{"formula": "Hg3WN4", "sg": "I-42m", "case": "+2% uniaxial strain along [001]", "xc": "r²SCAN", "energy difference ΔE with respect to the unstrained lattice [meV atom⁻¹]": 1.181, "uniaxial stress (+ tensile, − compressive) [GPa]": 1.235}
{"formula": "hexagonal TlGaSeTe", "sg": "P-6m2, No. 187", "case": "-3% equibiaxial strain in (0001)", "xc": "rev-vdW-DF2", "energy difference ΔE with respect to the unstrained lattice [meV atom⁻¹]": 4.092, "average in-plane stress (σxx + σyy)/2 (tensile > 0) [GPa]": -0.284}
{"formula": "hexagonal InGaO3", "sg": "P63/mmc", "case": "+0.75% shear strain between [1-100] and [0001]", "xc": "r²SCAN", "energy difference ΔE with respect to the unstrained lattice [meV atom⁻¹]": 0.197, "tangential stress [GPa]": 0.748}
{"formula": "tetragonal WO3 (tungstia)", "sg": "P4/nmm, No. 129", "case": "+2.25% shear deformation between [100] and [001]", "xc": "r²SCAN", "energy difference ΔE with respect to the unstrained lattice [meV atom⁻¹]": 1.404, "tangential stress [GPa]": 1.399}